amorphous InGaZnO₄, O atom (bonded to 3 Ga; 2.70 Å from the defect) at an O vacancy (charge +2; the missing O was bonded to 2 In and 1 Zn; nearest metals In at 2.2 Å, Ga at 2.4 Å, Zn at 2.7 Å, Ga at 3.0 Å and In at 3.0 Å)
functional: r2SCAN meta-GGA
remark: not checked against measurements; a learned potential made the glass; without the cell's charged background, about 0.2 eV higher per unit of positive charge; with the core hole its sign may differ
initial-state contribution to the O 1s binding energy shift from the average over O atoms in the defect-free film: 0.33 eV
initial-state oxygen 1s core-electron binding energy minus that of the same atom without the defect: -0.13 eV